Calculated properties

formula  system  functional  remark  result
LaCl₃(101̄0) surface  reaction La* + 3 Cl* + DME(g) → La vacancy + LaCl3(DME)(g) (DME = 1,2-dimethoxyethane) at a top La atom (originally bonded to 8 Cl), simulation cell with a 1.96 nm² cross-section parallel to the surface  r²SCAN+rVV10  not checked against measurements  overall reaction energy per atom removed 3.08 eV
individual tungsten adatom on a two-monolayer pseudomorphic silver film on Pt(111)  -  RPBE  not checked against measurements; the added element's arrangement is assumed  hopping diffusion barrier in the easiest direction 0.035 eV
amorphous In-Ga oxide (In:Ga = 3:1)  O atom (bonded to 4 In; to 2 In and 1 Ga without the defect; 2.61 Å from the defect) at interstitial H (charge -1; as H on metal; nearest metals Ga at 1.6 Å, In at 2.4 Å, In at 3.1 Å, In at 3.3 Å and Ga at 3.6 Å)  r2SCAN  not checked against measurements; a learned potential made the glass; usually not the lowest form at this charge; includes a lasting rearrangement of the glass; without the cell's charged background, about 0.2 eV higher per unit of positive charge; with the core hole its sign may differ  initial-state O 1s binding-energy shift (relative to its element's mean in the defect-free film) 0.19 eV; initial-state O 1s binding-energy shift (relative to the same atom without the defect) 0.30 eV
gaseous Ta(NtBu)(NEt2)2  name: (tert-butylimido)bis(diethylamido)tantalum  G0W0@ωB97X-D3(BJ)//ωB97X-D3(BJ)  not checked against measurements  binding energy of occupied level 25 (counted from the highest, with levels of like energy grouped) 20.7 eV; binding energy of occupied level 26 (counted from the highest, with levels of like energy grouped) 21.8 eV; binding energy of occupied level 27 (counted from the highest, with levels of like energy grouped) 22.0 eV; binding energy of occupied level 28 (counted from the highest, with levels of like energy grouped) 22.8 eV; binding energy of occupied level 29 (counted from the highest, with levels of like energy grouped) 24.3 eV; binding energy of occupied level 30 (counted from the highest, with levels of like energy grouped) 25.8 eV